{"compound": "YSc2AlS6", "space_group": "R3", "method": "r²SCAN", "one-dimensional rms displacement of Y atoms at 0 K [Å]": 0.041, "one-dimensional rms displacement of Sc atoms at 0 K [Å]": 0.047, "one-dimensional rms displacement of Al atoms at 0 K [Å]": 0.055, "one-dimensional rms displacement of S atoms at 0 K [Å]": 0.052}
{"compound": "ordered ZnTe0.5S0.5", "space_group": "Cm", "method": "r2SCAN+SOC", "intrinsic electrical conductivity in the most conductive direction divided by the relaxation time at 900 K [×10¹⁸ per Ω m s]": 0.00054, "σ2/τ (undoped, 900 K) [×10¹⁸ per Ω m s]": 0.00031, "undoped σ/τ along the least conducting axis at 900 K [×10¹⁸ per Ω m s]": 0.00028}